NpPd2Si2 in #139, Ge_Si, 1/10 substitution
functional: DFT (LDA)
remark: not the ground state
density of states within about 0.4 eV of the Fermi energy: 1.770 states/eV per atom
spin polarization around the Fermi energy: 63.13 %
total spin moment ms of the cell: 18.53 Bohr magnetons
maximum site-projected spin moment: 3.414 Bohr magnetons

Hf4Zr2TiN7 in #160, C_N (site 4 of 7), 14.3% C-doped
functional: DFT-r2SCAN
density of states within about 0.4 eV of the Fermi energy: 0.300 states/eV per atom

Co13Ga3 in #38, Al_Ga (next to 11 Co and 1 Ga), 1/6 substitution
functional: DFT-r2SCAN
density of states within about 0.4 eV of the Fermi energy: 0.674 states/eV per atom
spin polarization around the Fermi energy: -55.86 %
total spin moment ms of the cell: 41.75 Bohr magnetons
maximum site-projected spin moment: 1.816 Bohr magnetons

TiV5Pd2 in #115
functional: r2SCAN-L
density of states within about 0.4 eV of the Fermi energy: 1.209 states/eV per atom

HfTiGe in #129
functional: DFT-HSE06
density of states within about 0.4 eV of the Fermi energy: 0.578 states/eV per atom

Fe3Ni in R-3m, neutral Ni vacancy, 32-atom cell
functional: mBEEF
density of states within about 0.4 eV of the Fermi energy: 0.670 states/eV per atom
spin polarization around the Fermi energy: -58.36 %
total spin moment ms of the cell: 71.81 Bohr magnetons
maximum site-projected spin moment: 2.827 Bohr magnetons

Zr2TaS6, sheet
functional: r2SCAN+SOC
remark: doubtful
density of states within about 0.4 eV of the Fermi energy: 0.400 states/eV per atom

La4Pt3Ni in Pmm2, Au substituting for Ni, 1 in 4
functional: DFT-HSE06
remark: doubtful: the average over energy may be far from the value at the Fermi level itself, and can even change the other way
density of states within about 0.4 eV of the Fermi energy: 0.648 states/eV per atom

L10 CoPt, Ir_Pt, 25% Ir-doped
functional: DFT-r2SCAN
density of states within about 0.4 eV of the Fermi energy: 0.844 states/eV per atom
spin polarization around the Fermi energy: -54.93 %
total spin moment ms of the cell: 10.24 Bohr magnetons
maximum site-projected spin moment: 2.161 Bohr magnetons

LaY4Se5 in R-3m, neutral Se vacancy (site 2 of 3), 30-atom cell
functional: DFT-r2SCAN
density of states within about 0.4 eV of the Fermi energy: 0.521 states/eV per atom

Pd3Bi2MnO8 in #2
functional: TM
density of states within about 0.4 eV of the Fermi energy: 0.199 states/eV per atom
spin polarization around the Fermi energy: -29.57 %
maximum site-projected spin moment: 2.652 Bohr magnetons

Y3TiGa12 in #123, neutral Ti_Y (site 1 of 2), calculated in a cell of 32 atoms
functional: DFT-PBEsol
density of states within about 0.4 eV of the Fermi energy: 0.419 states/eV per atom

CuPSe in #62, Ni_Cu, 1/8 substitution
functional: r2SCAN-L
density of states within about 0.4 eV of the Fermi energy: 0.284 states/eV per atom

LaRh2NiB in P2/m
functional: WC
density of states within about 0.4 eV of the Fermi energy: 0.240 states/eV per atom

MnRh2In in Fm-3m, Zn substituting for In, 1 in 8
functional: DFT-r2SCAN
remark: not the ground state
density of states within about 0.4 eV of the Fermi energy: 0.650 states/eV per atom
spin polarization around the Fermi energy: 39.88 %
total spin moment ms of the cell: 36.86 Bohr magnetons
maximum site-projected spin moment: 4.089 Bohr magnetons

niobium diselenide in #194, Si_Se (site 2 of 2), 1/32 substitution
functional: TM
density of states within about 0.4 eV of the Fermi energy: 0.572 states/eV per atom